Formula, Space group, Theory, Result
Li5H, "R-3m, rhombohedral", r2SCAN meta-GGA, net magnetic moment μ 0.00 Bohr magnetons per atom
CsNi2Te2, "I4/mmm, tetragonal", r2SCAN+rVV10, mass density 6.49 g/cm³; energy above the lowest-energy combination of other phases 42 meV per atom; energy of cohesion 3.60 eV atom⁻¹; N(EF) 0.33 per eV per atom
platinum(II) bromide, "Pnnm, orthorhombic", rev-vdW-DF2, net magnetic moment μ 0.00 Bohr magnetons per atom
Nb2Ni, "I4/mcm, tetragonal", r2SCAN meta-GGA, mean atomic volume 15.6 Å³/atom
Te4S, "P3221, trigonal", r2SCAN meta-GGA, DOS effective mass of electrons mde 0.53 mₑ; effective electron mass mn* in the direction of lowest mass 0.26 mₑ; heaviest principal electron mass 0.33 mₑ; interband spacing to the next-higher band at the electron band edge 0.91 eV; density of states effective mass of holes mdh 2.97 mₑ; mh* along the lightest direction 0.27 mₑ
Cs2Cd3PbBi4, "P-4m2, tetragonal", r2SCAN meta-GGA, mass density 7.46 g/cm³; energy above the lowest-energy combination of other phases 18 meV per atom; energy of cohesion 1.93 eV atom⁻¹; N(EF) 0.24 per eV per atom
Na2LiAlF6, "R-3, rhombohedral", r2SCAN meta-GGA, static dielectric constant 12.8
NaSbSe2, "Fd-3m, cubic", r2SCAN meta-GGA, DOS effective mass of electrons mde 1.24 mₑ; effective electron mass mn* in the direction of lowest mass 0.28 mₑ; heaviest principal electron mass 0.28 mₑ; interband spacing to the next-higher band at the electron band edge 0.90 eV; density of states effective mass of holes mdh 9.28 mₑ; mh* along the lightest direction 1.17 mₑ